* Al$_2$Ge$_4$La$_2$Sr (space group P$\bar{1}$), P$\bar{1}$ ordered phase: optPBE-vdW density of states within about 0.4 eV of the Fermi energy 0.469 states/eV per atom